First-principles data

At the r2SCAN+rVV10 level, CF2 adsorbed on hydroxylated monoclinic HfO2(001), with 7.6 bridging OH per nm² (coverage 0.95 per nm², intact) (remark: at best metastable, as a reacted form is lower in r2SCAN+rVV10) shows a shortest C(adsorbate)-Hf(surface) bond length of 2.25 angstrom, a shortest C(adsorbate)-O(surface) bond length of 1.40 angstrom, an O-H(surf)···F hydrogen bond length (shortest, H···F) of 1.66 angstrom and a largest Δd(C-F) on adsorption of 0.094 angstrom.